Computed values

ordered Sn0.5Ge0.5BiSbTe4 (space group C2/m); rev-vdW-DF2; average distance between Sn and its 6 nearest neighbours 3.143 Å; average distance between Ge and its 6 nearest neighbours 3.028 Å
HfSn3O8 (space group C2/m); PBEsol; average distance between Sn and its 6 nearest neighbours 2.070 Å
V3SnO8 (space group Immm); PBE; average distance between Sn and its 6 nearest neighbours 2.073 Å
BaSrTiSnO6 (space group Pmmm); LDA; average distance between Sn and its 6 nearest neighbours 2.019 Å
ordered Sn0.25Ge0.25Si0.5O2 (space group Pmmm); PBEsol; average distance between Sn and its 6 nearest neighbours 1.989 Å
ordered Sn0.5Ge0.5S1.5Se0.5 (space group C2/m); LDA; average distance between Sn and its 6 nearest neighbours 2.568 Å; average distance between Ge and its 6 nearest neighbours 2.456 Å
ZnSnO3 (space group C2/m); PBEsol; average distance between Sn and its 6 nearest neighbours 2.082 Å
HfSnGe4Si2O16 (space group Cm); r2SCAN; average distance between Sn and its 6 nearest neighbours 2.040 Å; average distance between Hf and its 6 nearest neighbours 2.037 Å
HfSn2GeO8 (space group P2/m); PBEsol; average distance between Sn and its 6 nearest neighbours 2.064 Å; average distance between Ge and its 6 nearest neighbours 1.941 Å
Hf2TiSnS4Se4 (space group Cm); PBE+D3(BJ); average distance between Sn and its 6 nearest neighbours 2.653 Å; average distance between Ti and its 6 nearest neighbours 2.527 Å
Sn7PbS2Se2Te4 (space group P1); PBEsol; average distance between Sn and its 6 nearest neighbours 3.039 Å
SnBiSbTe4 (space group C2/m); rev-vdW-DF2; average distance between Sn and its 6 nearest neighbours 3.165 Å
Pb3ZrHfSnO9 (space group Pm); r2SCAN; average distance between Sn and its 6 nearest neighbours 2.066 Å; average distance between Hf and its 6 nearest neighbours 2.081 Å
ordered Sn0.25Si0.75O2 (space group P2); PBEsol; average distance between Sn and its 6 nearest neighbours 2.030 Å; average distance between Si and its 6 nearest neighbours 1.813 Å